DFT results

scalar-relativistic r²SCAN gives a free pair of neutral hydrogen and magnesium atoms (lowest-lying state found, taken as positive with the positive pole at Mg) a dipole moment (1.2 Å apart) of 0.14 D, a dipole moment (1.3 Å apart) of 0.34 D and a dipole moment (1.4 Å apart) of 0.55 D.
rev-vdW-DF2//r²SCAN+rVV10 predicts that the reaction PH3(g) → PH2* + H* (dissociative adsorption) at the two atoms of one dimer (bare Si and bare Si) on clean Si(001)-(2×1) under −3.0% biaxial strain (2.22 nm² surface cell) (remark: not checked against measurements) has an adsorption energy before reaction (negative if bound) of -1.14 eV and a reaction energy (from the separated reactants to the product) of -2.08 eV.
LAK + Boltzmann transport with a constant mean free path predicts that rocksalt LaS (at the r2SCAN equilibrium geometry) (remark: not checked against measurements; without dispersion, so weakly bound layers or chains may lie too far apart) has a transverse orbital magnetoresistance Δρ/ρ (averaged over three axes, with field times mean free path at 100 T nm) of 0.14 %, a transverse orbital magnetoresistance Δρ/ρ (averaged over three axes, with field times mean free path at 1000 T nm) of 4.1 %, a longitudinal orbital magnetoresistance Δρ/ρ (averaged over three axes, with field times mean free path at 100 T nm) of 0.11 % and a longitudinal orbital magnetoresistance Δρ/ρ (averaged over three axes, with field times mean free path at 1000 T nm) of 1.8 %.
PBEsol ΔSCF on r²SCAN+rVV10 geometries predicts that a surface Ti atom (bonded to 5 N, and to O of the adsorbate; 0.1 Å below the adsorbate-free surface's top heavy atom) beside intact adsorbed SiMe3(OMe) on bare TiN(100) (coverage 0.86 per nm²) (remark: its lab check passed, but had no case like this; its calibration, in a metal, may not carry over) has a core-level Ti 2p3/2 binding energy (from the Fermi level, calibrated to one measured line) of 454.91 eV.
PBEsol + Landauer transport predicts that Mn substituting for Ru at the Σ3 (112)[1-10] symmetric tilt grain boundary in CsCl-type RuAl (solute coverage 4.59 atoms/nm²) (remark: the same calculation in r2SCAN missed its lab check on pure metals' clean boundaries; the solute changed the boundary's structure; what a magnetic solute adds depends strongly on the functional; may not be converged) has a specific resistance added to the clean boundary's of 0.807 fΩ m², a specific resistance of 1.43 fΩ m², a mean electron reflection probability of 66.1 % and a Landauer conductance per area of 0.4630 ×10¹⁵ S/m².
LC-ωPBE-D3(BJ)/SMD//B3LYP-D4 gives the Si–F cleavage reaction of Si(OH)$_{2}$F-F with OH⁻ in water (3 additional explicit H₂O, etchant at 1 mol L⁻¹, associative reaction path) (remark: this method missed its lab check) a Gibbs energy of the reactant complex relative to the separated reactants (25 °C) of -31.1 kJ/mol, a Gibbs energy of the first transition state relative to the separated reactants (Si-O forms and H transfer, 25 °C) of 24.5 kJ/mol, a Gibbs energy of the intermediate relative to the separated reactants (adduct, 25 °C) of -52.1 kJ/mol, a Gibbs energy of the second transition state relative to the separated reactants (Si-F breaks, 25 °C) of -30.2 kJ/mol and a Gibbs energy of the product complex relative to the separated reactants (25 °C) of -51.4 kJ/mol.
ωB97M(2) with measured sublimation enthalpies gives Mo(PF$_{3}$)$_{6}$(g) + 9 N$_{2}$H$_{4}$(g) → Mo(s) + 9 N$_{2}$(g) + 6 PH$_{3}$(g) + 18 HF(g) (remark: the same calculation in ωB97M-V missed its lab check) a reaction enthalpy at 298 K of 3.06 eV.
ωB97M(2)//PBE0-D3(BJ) predicts that the gas-phase reaction CH2CHCHO → CH2CH + HCO (remark: not checked against measurements) has a reaction enthalpy at 298 K of 406.9 kJ/mol.